With RPBE//rev-vdW-DF2, we obtain for Ru(cyclo[CH2CHCHCHCHCH])(cymene) adsorbed on Ru(10-11) (cymene: p-cymene) (remark: the same calculation in rev-vdW-DF2 missed its lab check) a reaction energy of formation from solid ruthenium, gaseous CH₄ and gaseous H₂ of 17.53 eV. With HSE06, we obtain for low-density amorphous InGaZnO₄ (5.24 g/cm³) containing one interstitial N₂ molecule (site: beside a void, form at q = 0: N₂ molecule, metal bonds: none on either N, EC − EF = 0 eV, reference: N₂(g)) (remark: a learned potential made the glass; not checked against measurements; without dispersion; one site in one model) a charged-state formation energy (q = 0) of -0.01 eV. With optB88-vdW//rev-vdW-DF2, we obtain for CH₃C(C)O adsorbed on the Mo(110) surface (remark: the same calculation in rev-vdW-DF2 missed its lab check) a formation energy E_f with respect to gaseous CH₄, H₂O and H₂ of 1.61 eV. Calculations on CCHC on O-precovered Rh(211) (19.7 O/nm²) (surface cell area 1.07 nm²) with optB88-vdW//rev-vdW-DF2 (remark: the same calculation in rev-vdW-DF2 missed its lab check on clean surfaces; the surface itself rearranges; the layer rearranges into a higher form than its reference, and a lower one may exist; may include a further rebuilding of the surface) yield a formation energy referenced to gas-phase CH₄ and H₂ of 5.57 eV and a ΔE_ads relative to the clean surface (positive = weaker adsorption) of 2.09 eV. With rev-vdW-DF2, we obtain for CH₂C adsorbed on the Ir(211) surface (remark: this method missed its lab check) a formation energy referenced to gas-phase CH₄ and H₂ of 1.34 eV. Calculations on Si-terminated CoSi₂(111) slab with adsorbed cyclo[C(CCH₃)CHCHCHCH] with r2SCAN+rVV10//rev-vdW-DF2 (remark: the same calculation in rev-vdW-DF2 missed its lab check) yield a formation energy referenced to gas-phase CH₄ and H₂ of 8.11 eV. Calculations on interstitial oxygen in amorphous gallium zinc oxide (Ga:Zn = 1:5) (at a site where it rests at charge 0 as a peroxide ion, with O bonded to Zn at 1.97 Å, Zn at 2.26 Å, Zn at 2.31 Å, Zn at 2.35 Å, and O bonded to Zn at 2.01 Å, Zn at 2.16 Å, Fermi level at the conduction band minimum, against ½O2) with HSE06 (relaxed in HSE06) (remark: a learned potential made the glass; not checked against measurements, and a related check on crystals missed; one site in one model) yield a charged-state formation energy (q = 0) of 0.62 eV and a charged-state formation energy (q = -2) of -1.50 eV. Calculations on Ti(cyclo[CCHCHCHCHCH])(C6H6) adsorbed on Si-terminated C54-TiSi2(111) with optB88-vdW//rev-vdW-DF2 (remark: the same calculation in rev-vdW-DF2 missed its lab check) yield a reaction energy of formation from solid titanium, gaseous CH₄ and gaseous H₂ of 11.07 eV. With HSE06, we obtain for a single water molecule incorporated molecularly or as two hydroxyl groups in amorphous indium gallium zinc oxide (In:Ga:Zn = 3:2:1) (at a site beside a void where it rests at charge 0 as two hydroxyls, with O bonded to Ga at 1.96 Å, In at 2.11 Å, and O bonded to Ga at 2.01 Å, Zn at 2.15 Å, In at 2.28 Å, Fermi level at the conduction band minimum, against water vapour) (remark: a learned potential made the glass; not checked against measurements, and a related check on crystals missed; without dispersion; one site in one model) a charged-state formation energy (q = 0) of -1.20 eV.